Computed values

Crystal & System & Method & Remark & Net spin on the atom (in its Voronoi cell) [electrons] \\
\hline
zircon-type ZrSiO₄ & pair made of substitutional La on the Zr site and an interstitial H atom, charge +2, spin 1, about C1 symmetry, nucleus: Si with 4 O at 1.60 to 1.64 Å, 1.64 Å from the atom with the most spin & r2SCAN on HSE06 geometries & the defect's images may have set the spin's place & -0.014 \\